Calculated properties

- the reaction CH3OH* → CH3* + OH* on Ir(211) precovered with 12.8 F per nm², 1.09 nm² cell: rev-vdW-DF2 (remark: this method missed its lab check on clean surfaces' barriers; the barrier may be far too high, as the path may not begin at the reactant's lowest pose; any barrier to entering the layer is left out) transition-state level on the energy profile, with the gas-phase reactant as zero 0.21 eV
- dissociation of adsorbed CH3OH into adsorbed CH3O and H on PF3-precovered Rh(111) (3.0 PF3 per nm²), 1.01 nm² surface supercell: rev-vdW-DF2 (remark: this method missed its lab check on clean surfaces' barriers; any barrier to entering the layer is left out) transition-state level on the energy profile, with the gas-phase reactant as zero 0.11 eV
- dissociation of adsorbed CH3CH(CH3)OH into adsorbed CH3CH(CH2)OH and H on CO-precovered Ru(0001) (9.8 CO per nm²), 1.02 nm² surface supercell: rev-vdW-DF2 (remark: this method missed its lab check on clean surfaces' barriers; any barrier to entering the layer is left out) transition-state level on the energy profile, with the gas-phase reactant as zero -0.03 eV
- the reaction AlH3(N(CH3)3)* → AlH2(N(CH3)3)* + H* on Mo(110) precovered with 2.3 acac per nm², 1.75 nm² cell, acac: acetylacetonate: r2SCAN+rVV10//rev-vdW-DF2 (remark: the same calculation in rev-vdW-DF2 missed its lab check on clean surfaces' barriers; the layer has a lower arrangement that the search missed) transition-state level on the energy profile, with the gas-phase reactant as zero -3.44 eV